{"compound": "intralayer N interstitial in free-standing monolayer WSi2N4", "method": "rev-vdW-DF2", "stable charge state at midgap Fermi level [e]": -1}
{"compound": "saddle point for H migration into the Rh(111) surface", "system": "the most weakly bound atom of an adsorbed layer of 14.2 H atoms/nm² (8 per cell), with the others left on the surface, between its most stable site on the surface and that up to 2.15 Å deep", "method": "rev-vdW-DF2", "H z-coordinate relative to the top atoms of the clean slab (positive towards vacuum) [Å]": -0.16, "nearest-neighbor H–Rh distance [Å]": 1.67, "distance d_H–H to the nearest neighbouring H of the overlayer [Å]": 2.97, "q_Bader(H) [e]": -0.12}
{"compound": "Ti substituting for Sc at the Σ5 (310)[001] symmetric tilt grain boundary in L12 Al3Sc", "system": "0.95 solute atoms per nm²", "method": "r2SCAN + Landauer transport", "remark": "this method missed its lab check on pure metals' clean boundaries; may not be converged", "added area-specific resistance vs. the undoped boundary [fΩ m²]": -0.040, "resistance-area product [fΩ m²]": 1.75, "average electron reflection coefficient [%]": 50.4, "area-normalized Landauer conductance [×10¹⁵ S/m²]": 0.2872}
{"compound": "amorphous In-Zn-O with In:Zn = 1:1", "system": "In atom (bonded to 6 O; 3.43 Å from the defect) at an O vacancy (charge +2; the missing O was bonded to 3 In; nearest metals In at 1.9 Å, In at 2.1 Å, In at 2.6 Å, Zn at 2.9 Å and Zn at 3.3 Å)", "method": "LAK on r2SCAN geometries", "remark": "such values missed their lab check, which had only other elements; a learned potential made the glass", "C_Q(¹¹⁵In) [MHz]": 191}
{"compound": "amorphous SiO2 surface with 1.4 free OH/nm²", "system": "etch step (*O)3Si(OH) + HF(g) → (*O)2SiF(OH) + *OH (HF breaking the Si-O back bond), at the Si that starts bonded to O at 1.62, O at 1.64, O at 1.64 and O at 1.66 Å, whose 1.64 Å bond breaks, 1.45 nm² cell", "method": "HSE06-D3(BJ)//r2SCAN+rVV10", "remark": "r2SCAN+rVV10 missed its lab check on barriers; one patch of a glass that a learned potential made; one site of one small amorphous model; the surface is metastable, as it has a lower form", "ΔETS vs. isolated reactants [eV]": 0.65, "activation energy of the reverse reaction [eV]": 0.61}
{"compound": "second transition state in the aqueous cleavage of the Si-N bond of Si(NH2)2(OH)-NHSiH3 (a cluster model of silicon nitride) by water (helped by ethylenediamine)", "system": "3 further explicit waters, etchant at 1 mol/L, associative path; at this point: H transfer", "method": "ωB97M-V/SMD//B3LYP-D4", "WBI(Si–N_leaving)": 0.74, "IAO partial charge of the central Si [e]": 1.75, "IAO charge on the leaving N [e]": -1.18}
{"compound": "w-Al0.67Sc0.33N(0001) capacitor (Al(001) electrodes, shorted, V = 0)", "system": "8 cation planes thick, ordered alloy with zigzag chains of the rarer cation, fcc Al strained to fit the film, abrupt single-domain model, at the interface that the polarization points away from", "method": "r2SCAN+rVV10", "remark": "not checked against measurements; an electrode reconstructed", "film–electrode spacing, measured from the outermost cations to the first electrode plane [Å]": 2.49, "buckling of the interfacial electrode plane [Å]": 0.96, "area-normalized Bader charge of the adjacent half-electrode [e/nm²]": 5.73, "mean N Bader charge (outermost N sites of the film) [e]": -2.29, "largest outward offset of the film's N from its terminal cation layer [Å]": 0.61}
{"compound": "gaseous Ti(NEtMe)3", "system": "name: tris(ethylmethylamido)titanium", "method": "binary-encounter-Bethe (BEB) theory on Hartree-Fock orbitals with an ωB97M-V threshold", "remark": "not checked against measurements; Hartree-Fock's electronic state may differ from DFT's", "electron-impact TICS at 8 eV [Å²]": 0.385, "electron-impact TICS at 10 eV [Å²]": 1.05, "electron-impact TICS at 12 eV [Å²]": 2.14, "electron-impact TICS at 15 eV [Å²]": 4.91, "electron-impact TICS at 20 eV [Å²]": 12.1, "electron-impact TICS at 30 eV [Å²]": 23.1}
{"compound": "vapor-phase conversion of HfI4 and BH3 into HfHI3 and BH2I by exchange of ligands", "method": "collision-limit rate theory on PW6B95-D3(BJ)//ωB97X-D3(BJ)", "remark": "not checked against measurements; no saddle was found, and the real rate may be far lower", "log10 k∞ at 100 °C (upper limit, k∞ in cm³ molecule⁻¹ s⁻¹)": -24.3, "log10 k∞ at 200 °C (upper limit, k∞ in cm³ molecule⁻¹ s⁻¹)": -20.6, "log10 k∞ at 300 °C (upper limit, k∞ in cm³ molecule⁻¹ s⁻¹)": -18.2, "log10 k∞ at 400 °C (upper limit, k∞ in cm³ molecule⁻¹ s⁻¹)": -16.5}
{"compound": "pseudomorphic W on clean TiC(100)", "system": "3 monolayers", "method": "r2SCAN+rVV10", "Φ [eV]": 4.44, "shortest bond from the contact layer to a substrate C atom [Å]": 2.06, "mean Bader charge per first-layer atom [e]": 0.26, "unsigned Hirshfeld spin moment per atom in the outermost layer [μ_B]": 0.00, "Ed − EF of the surface layer [eV]": 0.02}
{"compound": "rutile SnO2", "system": "Ag in an interstitial position (Ag_i), with the pure elements as reservoirs", "method": "r2SCAN with HSE06 band edges", "remark": "a lower state may be missing; not checked against measurements", "formation energy with the Fermi level at midgap [eV]": 3.22, "most stable charge state with the Fermi level at midgap [e]": 2}
{"compound": "InGaZnO4 (amorphous)", "system": "O atom (neighbours Ga at 1.85 Å (which has 4 O), Ga at 1.93 Å (5 O), In at 2.09 Å (4 O)), defect-free, quenched sample 7, 1 eV broadening, energy scale calibrated to ZnO's measured peak", "method": "LAK with a full core hole on r2SCAN geometries", "remark": "not checked against measurements; a learned potential made the glass", "maximum cross-section σ_max of the 1st of 2 O K-edge absorption peaks [Mb]": 1.04, "O K-edge XAS peak cross-section (peak 2 of 2) [Mb]": 0.39}
{"compound": "Si(100)-(2×1) with one Cl on each dimer atom and adsorbed HI", "system": "coverage 0.85 per nm², intact", "method": "r2SCAN+rVV10", "E_def(surface) [eV]": 0.00, "adsorbate strain energy (distortion/interaction analysis) [eV]": 0.00, "interaction energy of adsorbate and substrate frozen in their adsorbed geometries [eV]": -0.18, "non-local dispersion part of the adsorption energy [eV]": -0.11, "ZPE change on adsorption [eV]": 0.02, "top harmonic vibrational wavenumber of the adsorbate [1/cm]": 2309}
{"compound": "amorphous phase of In-Ga-Zn-O with 3:2:1 cation stoichiometry", "system": "Zn atom (bonded to 4 O; to 5 O without the defect; 2.89 Å from the defect) at an O vacancy (charge 0; the missing O was bonded to 2 In and 1 Zn; nearest metals In at 1.6 Å, In at 2.3 Å, Ga at 2.8 Å, Zn at 2.9 Å and Ga at 3.4 Å)", "method": "LAK on r2SCAN geometries", "remark": "such values missed their lab check; a learned potential made the glass", "C_Q(⁶⁷Zn) [MHz]": 43.4}
{"compound": "isolated neutral Cu–Ta atom pair", "system": "lowest electronic state found, classical scattering by the repulsive part of the potential, by centre-of-mass energy", "method": "scalar-relativistic r2SCAN", "remark": "not checked against measurements", "transport cross section at 100 eV [Å²]": 4.11, "transport cross section at 300 eV [Å²]": 2.69, "transport cross section at 1000 eV [Å²]": 1.57, "transport cross section at 3000 eV [Å²]": 0.888}
{"compound": "Cu", "space_group": "No. 225", "system": "in shear on (111) along [-1-12], other stresses relaxed", "method": "r2SCAN", "remark": "not checked against measurements; approximate; only a few wavevectors were tested", "critical true stress σc (elastic instability occurs first) [GPa]": 6.22, "γ_eng at first instability [%]": 12.4}